Simulation summary

Crystal, System, Functional, Remark, Result
decomposition of HCOOH* into CHOH* and O* over Rh(111) with MeCp preadsorbed at 1.9 × 10¹⁴ cm⁻², 1.57 nm² cell, harmonic transition-state theory on RPBE//rev-vdW-DF2, "the reactant is unbound in this method, so this means little", log10 of the rate constant of the forward reaction in s⁻¹ at 200 °C 0.6; log10 of the rate constant of the forward reaction in s⁻¹ at 300 °C 2.7; log10 of the rate constant of the forward reaction in s⁻¹ at 400 °C 4.1
BI₃* dissociation to BI₂* + I* at the (110) surface of molybdenum, -, harmonic transition-state theory on RPBE//rev-vdW-DF2, "no saddle, as the path falls straight to the products; a reactant or product has no intact minimum; further bonds break past the saddle", log10 of the rate constant of the forward reaction in s⁻¹ at 200 °C 12.4; log10 of the rate constant of the forward reaction in s⁻¹ at 300 °C 12.5; log10 of the rate constant of the forward reaction in s⁻¹ at 400 °C 12.6; log10 of the reactive sticking coefficient at 300 °C -1.4
reaction Ru(C2H5)Cp(CO)2* + O* → Ru(C2H5)Cp(CO)* + CO2* on Ru(0001) precovered with 7.5 O per nm², 1.59 nm² cell, harmonic transition-state theory on RPBE//rev-vdW-DF2, "an adsorbed state may be short-lived; the barrier may be far too high, as the path may not begin at the reactant's lowest pose; the barrier may be too low, as DFT didn't follow the whole path; may be too fast, as any rise to the separated fragments isn't counted", base-10 logarithm of the per-site forward rate constant in s⁻¹ at 200 °C and unit coverages -11.1; base-10 logarithm of the per-site forward rate constant in s⁻¹ at 300 °C and unit coverages -6.9; base-10 logarithm of the per-site forward rate constant in s⁻¹ at 400 °C and unit coverages -3.9
surface reaction CH₃CH₂OH(ads) + Cl(ads) → CH₃CH₂O(ads) + HCl(ads) on Ir(111) bearing 7.8 preadsorbed Cl per nm², 1.03 nm² cell, harmonic transition-state theory on optB88-vdW//rev-vdW-DF2, "the same calculation in rev-vdW-DF2 missed its lab check on clean surfaces' barriers; the layer rearranges into a higher form than its reference, and a lower one may exist; the barrier may be too high, as the path starts above the reactants' lowest state; the search may have missed a lower arrangement of the layer", "base-10 logarithm of the per-site forward rate constant in s⁻¹ at 200 °C and unit coverages -1.0; base-10 logarithm of the per-site forward rate constant in s⁻¹ at 300 °C and unit coverages 1.5; base-10 logarithm of the per-site forward rate constant in s⁻¹ at 400 °C and unit coverages 3.2; lg(k_rev/s⁻¹) at 300 °C, site-normalised, unit coverages 7.7"